First-principles data

[LDA] Zr5C2N3 (space group R-3m), S substituting for C, 1 in 8 (remark: doubtful: it includes the strain energy of another functional's geometry): substitutional energy = -0.34 eV
[LDA] ClF5Li6 (space group P2/m), substitutional O impurity at the F site (site 2 of 3), sublattice concentration 1/10 (remark: doubtful: it relaxed to a cell whose proportions differ from the given one's by over 8%): substitutional energy = 3.71 eV
[SevenNet-0 (machine-learned potential)] Hf2Ta3NbC6 (space group Pm), B substituting for C (site 2 of 6), 1 in 12: substitutional energy = 0.44 eV
[PBEsol] Ba2O6TiZr (space group Fm-3m), substitutional Hf impurity at the Ti site, sublattice concentration 1/4 (remark: doubtful): substitutional energy = -0.79 eV
[PBE] ordered Sc0.5In0.5N (space group R-3m), substitutional Mg impurity at the In site, -2% (0001) biaxial strain ({111} of the parent cubic lattice), 1 out of 7 replaced (remark: doubtful: it includes the strain energy of another functional's geometry): substitutional energy = -1.51 eV
[r2SCAN] Al3NO3 (space group R-3m), substitutional Ge impurity at the N site, sublattice concentration 1/4 (remark: doubtful: it includes the strain energy of another functional's geometry): substitutional energy = 9.93 eV
[PBEsol] PbSSnTe (space group R3m), substitutional Ag impurity at the Pb site, sublattice concentration 1/7 (remark: doubtful): substitutional energy = 1.00 eV
[vdW-DF-C09] In3Ga3P2As4 (space group Pm), Si substituting for P (next to 1 Ga and 3 In), 1 in 4 (remark: doubtful: it includes the strain energy of another functional's geometry): substitutional energy = 1.42 eV
[LDA] delta3-molybdenum mononitride, substitutional W impurity at the Mo site (site 2 of 2), sublattice concentration 1/16 (remark: doubtful: it includes the strain energy of another functional's geometry): substitutional energy = 0.36 eV
[PBEsol] CuPt-ordered Ga0.5Al0.5As (space group R3m), substitutional Si impurity at the Ga site, sublattice concentration 1/7: substitutional energy = 1.38 eV
[PBE] GaP (gallium phosphide) (space group P3m1), substitutional Ru impurity at the Ga site, sublattice concentration 1/18 (remark: doubtful): substitutional energy = 1.58 eV
[r2SCAN+D3(BJ)] Hf2S3Se5Sn2 (space group Pm), substitutional Te impurity at the Se site (site 2 of 5), sublattice concentration 1/10 (remark: doubtful): substitutional energy = 0.68 eV
[r2SCAN] CoNi2Si6 (space group Immm), substitutional Al impurity at the Si site (next to 2 Co and 2 Ni), sublattice concentration 1/24: substitutional energy = -0.43 eV
[PBE] Pt2Si (space group I4/mmm), Al substituting for Si, 1 in 8 (remark: doubtful: it includes the strain energy of another functional's geometry): substitutional energy = -0.64 eV
[r2SCAN] tetragonal LaC2 (space group I4/mmm), B substituting for C, 1 in 16: substitutional energy = 0.85 eV
[PET-OMat-S (machine-learned potential)] B2 ruthenium monosilicide, substitutional P impurity at the Si site, sublattice concentration 1/16: substitutional energy = 0.86 eV
[PBE] ordered Ge0.125Si0.875 (space group R3), substitutional As impurity at the Ge site, sublattice concentration 1/4: substitutional energy = 0.12 eV
[PBE] chalcopyrite MgSnAs2 (space group I-42d), Ga substituting for Sn, 1 in 8: substitutional energy = 0.33 eV
[optB88-vdW] rock-salt vanadium carbide (space group Fm-3m), substitutional Sc impurity at the vanadium site, sublattice concentration 1/16 (remark: doubtful: it includes the strain energy of another functional's geometry): substitutional energy = -0.08 eV
[r2SCAN] ordered Ga0.5Al0.5N (space group P3m1), substitutional O impurity at the N site (site 3 of 6), sublattice concentration 1/24 (remark: doubtful): substitutional energy = -0.10 eV
[MACE-MPA-0 (machine-learned potential)] BiLi2NbO6 (space group R-3), substitutional Ti impurity at the Bi site, sublattice concentration 1/4: substitutional energy = -6.12 eV
[PBE] β-silicon nitride, substitutional C impurity at the N site (site 1 of 2), sublattice concentration 1/24 (remark: doubtful: it includes the strain energy of another functional's geometry): substitutional energy = 3.21 eV
[r2SCAN] delafossite LuAgO2 (space group R-3m), Na substituting for Ag, 1 in 7 (remark: doubtful: it includes the strain energy of another functional's geometry): substitutional energy = -1.81 eV
[PET-MAD-S 1.6 (machine-learned potential)] GaAl3O6 (space group P1), Si substituting for Al (site 2 of 3), 1 in 9: substitutional energy = 2.61 eV